With HSE06 on r2SCAN geometries, we obtain for Ga-Zn-O in the amorphous phase (Ga:Zn at. ratio 2:1) (defect-free) (remark: such values missed their lab check; a learned potential made the glass) a mean ¹⁷O QCC magnitude (C_Q, average of 8 quenched configurations) of 4.92 MHz, a ¹⁷O NMR quadrupolar coupling C_Q (mean absolute value, minimum over 8 melt-quench models) of 4.78 MHz, a largest site-averaged ¹⁷O C_Q magnitude among 8 quenched models of 5.05 MHz, a 1σ scatter of the mean absolute C_Q = e²qQ/h of ¹⁷O over 8 quenched samples of 0.09 MHz, a mean size of the quadrupole coupling C_Q of ⁶⁷Zn, mean over 8 quenched samples of 24.1 MHz and a lowest average absolute ⁶⁷Zn quadrupole coupling constant C_Q of 8 quenched models of 20.1 MHz.

With DFT-r2SCAN, we obtain for the 108 O atoms in In$_{2}$O$_{3}$ in the amorphous state (defect-free, quenched sample 7) (remark: such values missed their lab check; a learned potential made the glass) a mean absolute ¹⁷O NQCC (C_Q) over all O nuclei of 3.17 MHz, a mean absolute ¹⁷O quadrupolar coupling constant C_Q over the 44 sites coordinated by 3 metal atoms of 4.47 MHz and a mean absolute ¹⁷O quadrupolar coupling constant C_Q over the 64 sites coordinated by 4 metal atoms of 2.27 MHz.

With HSE06 on r2SCAN geometries, we obtain for the 102 O atoms in amorphous multicomponent oxide with In, Ga and Zn cations in a mole ratio of 1:4:1 (defect-free, quenched sample 5) (remark: such values missed their lab check; a learned potential made the glass) a mean absolute ¹⁷O NQCC (C_Q) over all O nuclei of 4.85 MHz, a mean absolute ¹⁷O quadrupolar coupling constant C_Q over the 78 sites coordinated by 3 metal atoms of 5.38 MHz and a mean absolute ¹⁷O quadrupolar coupling constant C_Q over the 24 sites coordinated by 4 metal atoms of 3.09 MHz.

With HSE06 on r2SCAN geometries, we obtain for the 84 O atoms in amorphous multicomponent oxide with In, Ga and Zn cations in a mole ratio of 1:3:6 (defect-free, quenched sample 7) (remark: such values missed their lab check; a learned potential made the glass) a mean absolute ¹⁷O NQCC (C_Q) over all O nuclei of 4.00 MHz, a mean absolute ¹⁷O quadrupolar coupling constant C_Q over the 48 sites coordinated by 3 metal atoms of 5.03 MHz and a mean absolute ¹⁷O quadrupolar coupling constant C_Q over the 35 sites coordinated by 4 metal atoms of 2.60 MHz.